rubidium carbodiimide (Rb2CN2) (No. 12) by r2SCAN meta-GGA => theoretical band gap 3.48 eV